At the LAK on r2SCAN geometries level, an O atom (bonded to 2 In, 1 Ga and 1 Zn; 2.87 Å from the defect) at interstitial H (charge -1; as H on metal; nearest metals Zn at 1.8 Å, In at 1.9 Å, Zn at 2.7 Å, Ga at 2.7 Å and In at 2.8 Å) in low-density a-InGaZnO4 (ρ = 5.24 g/cm³) (remark: such values missed their lab check; a learned potential made the glass; usually not the lowest form at this charge; includes a lasting rearrangement of the glass) shows a ¹⁷O QCC (C_Q) of 2.39 MHz.